Computed values

LiBeBi (space group P63mc) was studied in r2SCAN, where its volume equals 18.4 Å³/atom.
Within rVV10, orthorhombic AuC2N3 (space group Cmcm) (+2.4% biaxial strain in the (001) plane, other dimensions held) (remark: without LO-TO splitting) is found to have a highest zone-center phonon of 2344 cm-1.
Within PBEsol, rhombohedral rubidium yttrium gallium bromide Rb2YGaBr6 (space group R-3) (on the lattice of Rb2ScGaBr6) is found to have a mean electronic relative permittivity of 3.912, a long-wavelength refractive index (mean over directions) of 1.978 and a birefringence (extraordinary less ordinary index) of -0.040.
rhombohedral Zr2Ir3Al2 intermetallic (space group R-3m) was studied in PBEsol, where its elastic constant C33 equals 268.0 GPa, its elastic constant C44 equals 39.64 GPa, its Poisson's ratio (Hill average) equals 0.370, its longitudinal speed of sound in a polycrystal equals 4.757 km/s, its transverse speed of sound in a polycrystal equals 2.164 km/s and its elastic Debye temperature equals 281.4 K.
Within WC, tetragonal TiNbSi2As2 (space group P4mm) is found to have a volume of 15.7 Å³/atom.
orthorhombic lanthanum gallium silicide LaGaSi (space group Pmmm) was studied in HSE12+SOC, where its theoretical band gap equals 0.00 eV.
monoclinic SbB3O6 (space group C2) was studied in LDA, where its formation energy equals -2.45 eV/atom.
SrCa2MgO4 (space group Cmmm) was studied in PBEsol, where its transverse speed of sound in a polycrystal equals 4.172 km/s and its elastic Debye temperature equals 582.4 K.
Within PBEsol, monoclinic strontium scandium indium oxide Sr2Sc3InO8 (space group Cm) is found to have a shear modulus (Hill average) of 76.51 GPa, a Young's modulus (Hill average) of 196.1 GPa, a highest zone-centre vibration of the computed cell of 648.7 cm⁻¹, an energy of mixing from SrSc2O4 and SrIn2O4 in the Cmcm structure of 9.712 meV/atom, a Poisson's ratio (Hill average) of 0.281 and a longitudinal speed of sound in a polycrystal of 6.952 km/s.
Within GFN1-xTB (tight binding), hexagonal GeSi3 (space group P-6m2) (-3% biaxial strain in the (0001) plane, other dimensions held) is found to have an energy relative to the unstrained cell of 27.80 meV/atom and a mean in-plane stress, positive in tension of -7.073 GPa.
orthorhombic In4GaP4Sb (space group Imm2) (at 1.5 GPa) was studied in PET-MAD-S 1.6 (machine-learned potential), where its lowest optical phonon at the zone centre (negative if imaginary) equals 35.79 cm⁻¹.
Within PBEsol, monoclinic cesium rubidium gallium fluoride Cs2RbGaF6 (space group C2/m) is found to have a static dielectric constant of 9.7.